We ran DFT (PBEsol) on Hg$_2$Zn$_2$Se$_3$Te (#8) ((001)-plane biaxial strain: +2.4%, cell clamped out of plane) and found that its frequency of the lowest Γ-point optical mode (negative values denote imaginary frequencies) is 26.07 cm-1.

When Ti$_3$Ir$_2$AuGa$_2$Al (#38) is calculated with r2SCAN meta-GGA, the volumetric mass density is 10.66 g/cm³, the mean distance to the closest neighbouring atom is 2.625 Å, the cell length a is 3.022 Å, the b-axis length is 12.63 Å, the c is 7.276 Å and the mean bond length between the Au site and its 11 nearest neighbours is 2.740 Å.